When the reaction [C2H3O2]* + Hf(NEtMe)4 → NEtMe* + [C2H3O2]Hf(NEtMe)3 (Hf(NEtMe)4 = tetrakis(ethylmethylamido)hafnium) at a full inhibitor layer of acetic acid (bound by AcOH + OH* → C2H3O2* + H2O; 3.4 per nm²), less one molecule per cell, on a-SiO₂ (4.1 OH/nm²) (in-plane cell area 1.45 nm²) is calculated with ωB97M-V//r2SCAN+rVV10 (remark: not checked against measurements; from a constrained structure, not a true saddle; one patch of a glass that a learned potential made; the slab has a lower form), the ETS relative to the separated reactants is -0.60 eV and the barrier height measured from the adsorbed state is 0.41 eV.